{"formula": "Cs₂Li₂ThTe₄", "sg": "#12", "xc": "r2SCAN+rVV10", "mean vibrational wavenumber of the Cs sublattice [cm^-1]": 55, "mean vibrational wavenumber of the Li sublattice [cm^-1]": 296, "mean vibrational wavenumber of the Th sublattice [cm^-1]": 89, "mean vibrational wavenumber of the Te sublattice [cm^-1]": 88}
{"formula": "magnesium orthovanadate", "sg": "#166", "case": "at 300 kelvin", "xc": "r2SCAN", "grain-interior phonon thermal conductivity parallel to a at 100 nm grain size [W/m·K]": 6.2, "lattice thermal conductivity along the b axis within a single 100 nm grain [W/m·K]": 6.2, "lattice thermal conductivity κL of an individual 100 nm crystallite along the c axis [W/m·K]": 6.5}
{"formula": "MgFeInO₄", "sg": "#74", "xc": "r2SCAN+U", "square root of the per-axis mean-square displacement (MSD) of Mg at 298 K [Å]": 0.074, "square root of the per-axis mean-square displacement (MSD) of Fe at 298 K [Å]": 0.063, "square root of the per-axis mean-square displacement (MSD) of In at 298 K [Å]": 0.063, "square root of the per-axis mean-square displacement (MSD) of O at 298 K [Å]": 0.073}
{"formula": "PbTi₂O₅", "sg": "#59", "case": "CB electrons", "xc": "HSE06+SOC", "maximum S²σ/τ at room temperature [×10¹⁰ W/(m K² s)]": 11, "maximum S²σ/τ at 600 K [×10¹⁰ W/(m K² s)]": 21, "maximum S²σ/τ at 900 K [×10¹⁰ W/(m K² s)]": 28}
{"formula": "Pr₂BiN", "sg": "#129", "case": "free holes", "xc": "r2SCAN+SOC", "remark": "The undoped crystal's own electrons and holes change the coefficient by 10 μV/K or more up to 10²⁰ per cm³ at 300 K, up to 10²¹ at 600 K and up to 10²¹ at 900 K, and the second set's often at heavier doping and lower temperature too. Those values, of which some even have their sign reversed, hang on the overlap, and on giving electrons and holes the same relaxation time. r2SCAN can close a real gap. In the DFT code and without spin-orbit coupling, HSE06 gives these bands no gap", "thermopower S with 1e+18 carriers/cm³ at 600 K [μV/K]": 1, "thermopower S with 1e+19 carriers/cm³ at 600 K [μV/K]": 2, "thermopower S with 1e+20 carriers/cm³ at 600 K [μV/K]": 10, "thermopower S with 1e+21 carriers/cm³ at 600 K [μV/K]": 49}
{"formula": "AgBiSnS4", "sg": "Imma", "xc": "r2SCAN+rVV10 and r2SCAN", "ν of the strongest IR band [cm^-1]": 195, "intensity of the strongest infrared line [km/mol]": 806, "total IR intensity [km/mol]": 3242, "maximum polar-mode LO frequency ωLO [cm^-1]": 317}
{"formula": "CaRh₂B₂", "sg": "#70", "xc": "r2SCAN+SOC", "remark": "The undoped crystal's own electrons and holes change the coefficient by 10 μV/K or more up to 10²¹ per cm³ at 300 K, up to 10²¹ at 600 K and up to 10²¹ at 900 K, and the second set's often at heavier doping and lower temperature too. Those values hang on the overlap, and on giving electrons and holes the same relaxation time. r2SCAN can close a real gap. HSE06 gives these bands no gap", "thermopower S (undoped, c direction, 300 K) [μV/K]": 32, "thermopower S (undoped, c direction, 600 K) [μV/K]": 53, "thermopower S (undoped, c direction, 900 K) [μV/K]": 62}
{"formula": "LuTiO3Cl", "sg": "C2/m", "xc": "r2SCAN", "mean vibrational wavenumber of the Lu sublattice [cm^-1]": 122, "mean vibrational wavenumber of the Ti sublattice [cm^-1]": 318, "mean vibrational wavenumber of the O sublattice [cm^-1]": 447, "mean vibrational wavenumber of the Cl sublattice [cm^-1]": 177}
{"formula": "TbRu2CP", "sg": "Cmcm", "xc": "r2SCAN", "electron–phonon coupling constant λ": 0.30, "share of the total EPC constant due to the three lowest-frequency phonon branches [%]": 13, "superconducting transition temperature neglecting 4f magnetic moments [K]": 0.00, "superconducting critical temperature Tc in anisotropic theory with 4f magnetism ignored [K]": 0.00, "phonon-enhanced Sommerfeld coefficient [mJ/(K² mol of formula units)]": 4.5, "N(EF) for both spins [per eV per atom]": 0.30}
{"formula": "Sr₄Mn₃O₈Cl₂", "sg": "#139", "xc": "r2SCAN+U and HSE06", "static k value": 18.4}
{"formula": "SnMoO4", "sg": "I41md", "xc": "r2SCAN", "⟨ωph⟩ [cm^-1]": 371, "Debye temperature θD from the average phonon frequency [K]": 712, "largest phonon band gap [cm^-1]": 56, "ZPE [meV atom⁻¹]": 69.0, "cV(298 K) [J/(g K)]": 0.405}
{"formula": "Ba₂HfO₂S₂", "sg": "#139", "xc": "r2SCAN", "square root of the per-axis mean-square displacement (MSD) of Ba at 0 K [Å]": 0.037, "square root of the per-axis mean-square displacement (MSD) of Hf at 0 K [Å]": 0.031, "square root of the per-axis mean-square displacement (MSD) of O at 0 K [Å]": 0.061, "square root of the per-axis mean-square displacement (MSD) of S at 0 K [Å]": 0.050}
{"formula": "BaSrZrO₄", "sg": "#107", "xc": "r2SCAN", "powder SHG coefficient [pm/V]": 0.51, "max. d_SHG (all polarizations parallel) [pm/V]": 1.15, "Miller's ratio [pm/V]": 0.018}
{"formula": "RbMoO(PO4)Cl", "sg": "P4/nmm", "xc": "r2SCAN+U", "lattice vibrational free energy at 50 K [meV atom⁻¹]": 73, "lattice vibrational free energy at 100 K [meV atom⁻¹]": 70, "lattice vibrational free energy at 200 K [meV atom⁻¹]": 57, "lattice vibrational free energy at 298 K [meV atom⁻¹]": 36, "lattice vibrational free energy at 600 K [meV atom⁻¹]": -63, "lattice vibrational free energy at 1000 K [meV atom⁻¹]": -248}
{"formula": "potassium beryllium oxalate", "sg": "#62", "case": "at 300 kelvin", "xc": "r2SCAN", "median mean free path (MFP) of heat-conducting phonons [nm]": 9.0, "median group velocity of heat-carrying phonons [km s⁻¹]": 2.2, "thermal-conductivity-weighted median phonon lifetime [ps]": 3.4}
{"formula": "Sr₂Cu₂ZnO₂S₂", "sg": "#139", "case": "free holes", "xc": "HSE06+SOC", "maximum S²σ/τ at room temperature [×10¹⁰ W/(m K² s)]": 13, "maximum S²σ/τ at 600 K [×10¹⁰ W/(m K² s)]": 34, "maximum S²σ/τ at 900 K [×10¹⁰ W/(m K² s)]": 54}
{"formula": "ZrSnTe", "sg": "P4/nmm", "xc": "r2SCAN", "averaged Zr self-IFC [N/m]": 130, "averaged Sn self-IFC [N/m]": 139, "averaged Te self-IFC [N/m]": 107}
{"formula": "MgZn₄Se₅", "sg": "#156", "xc": "r2SCAN", "averaged Mg self-IFC [N/m]": 113, "averaged Zn self-IFC [N/m]": 95, "averaged Se self-IFC [N/m]": 130}
{"formula": "BaAgAs", "sg": "#194", "case": "free holes", "xc": "HSE06+SOC", "thermopower S with 1e+18 carriers/cm³ at 900 K [μV/K]": 337, "thermopower S with 1e+19 carriers/cm³ at 900 K [μV/K]": 303, "thermopower S with 1e+20 carriers/cm³ at 900 K [μV/K]": 149}
{"formula": "La₂InSbO₇", "sg": "#74", "xc": "r2SCAN", "maximum phonon wavenumber [cm^-1]": 729, "⟨ωph⟩ [cm^-1]": 321, "Debye temperature θD from the average phonon frequency [K]": 615, "largest phonon band gap [cm^-1]": 31, "ZPE [meV atom⁻¹]": 59.7, "cV(298 K) [J/(g K)]": 0.350}
{"formula": "V2Co2GaSb", "sg": "I-42d", "case": "at 600 K", "xc": "r2SCAN", "cutoff frequency for 50% of the phonon heat transport in 100 nm grains [cm^-1]": 87, "cutoff frequency for 90% of the phonon heat transport in 100 nm grains [cm^-1]": 208}
{"formula": "VW₃Se₈", "sg": "#187", "case": "at 600 kelvin", "xc": "r2SCAN+rVV10", "force from third-order IFCs as % of that from second-order IFCs at classical thermal displacements": 18, "four-phonon scattering as a percentage of all scattering of heat-carrying phonons": 5, "100 × κC/(κP + κC)": 0.00}
{"formula": "Rb3Se2S", "sg": "P-62m", "xc": "r2SCAN+rVV10", "maximum phonon wavenumber [cm^-1]": 476, "⟨ωph⟩ [cm^-1]": 104, "Debye temperature θD from the average phonon frequency [K]": 199, "largest phonon band gap [cm^-1]": 210, "ZPE [meV atom⁻¹]": 19.3, "cV(298 K) [J/(g K)]": 0.325}
{"formula": "Bi₃AsS₃", "sg": "#11", "xc": "HSE06+SOC", "Seebeck coefficient S of the undoped material at room temperature along the principal axis of lowest conductivity [μV/K]": -83, "Seebeck coefficient S of the undoped material at 600 K along the principal axis of lowest conductivity [μV/K]": -21, "Seebeck coefficient S of the undoped material at 900 K along the principal axis of lowest conductivity [μV/K]": 11}
{"formula": "CsPrZnTe₃", "sg": "#63", "xc": "r2SCAN+rVV10 and r2SCAN", "ν of the strongest IR band [cm^-1]": 106, "intensity of the strongest infrared line [km/mol]": 343, "total IR intensity [km/mol]": 913, "maximum polar-mode LO frequency ωLO [cm^-1]": 192}
{"formula": "V₃Sb₂S₆", "sg": "#193", "xc": "r2SCAN", "mean vibrational wavenumber of the V sublattice [cm^-1]": 276, "mean vibrational wavenumber of the Sb sublattice [cm^-1]": 81, "mean vibrational wavenumber of the S sublattice [cm^-1]": 288}
{"formula": "W2MoTe4Se2", "sg": "P3m1", "xc": "HSE06", "clamped-ion dielectric permittivity ε(∞)": 12.9, "n": 3.58, "n_max − n_min": 1.526, "R (below Eg)": 0.318, "electronic polarizability αe [Å³ per formula unit]": 42.2}
{"formula": "RbNaO", "sg": "P4/nmm", "xc": "r2SCAN", "square root of the per-axis mean-square displacement (MSD) of Rb at 298 K [Å]": 0.150, "square root of the per-axis mean-square displacement (MSD) of Na at 298 K [Å]": 0.118, "square root of the per-axis mean-square displacement (MSD) of O at 298 K [Å]": 0.115}
{"formula": "Co₃Ni", "sg": "#194", "xc": "r2SCAN", "remark": "without LO-TO splitting", "maximum zone-center phonon frequency (no LO-TO splitting) [cm^-1]": 296}
{"formula": "BaLuCuFeO₅", "sg": "#99", "xc": "r2SCAN+U", "calculated direct gap Eg^dir [eV]": 1.33}
{"formula": "wurtzite InSb", "sg": "P63mc", "case": "holes", "xc": "HSE06+SOC", "(PF/τ)_max (300 K, abs(S) ≥ 100 μV/K) [×10¹⁰ W/(m K² s)]": 2.9}
{"formula": "GeSi₂O₆", "sg": "#15", "case": "CB electrons", "xc": "r2SCAN+SOC", "thermopower S with 1e+18 carriers/cm³ at 900 K [μV/K]": -561, "thermopower S with 1e+19 carriers/cm³ at 900 K [μV/K]": -364, "thermopower S with 1e+20 carriers/cm³ at 900 K [μV/K]": -178}